First-principles data

In2Ga3Al3N8 (space group Cm, No. 8); SevenNet-0 (machine-learned potential); bulk modulus 174 GPa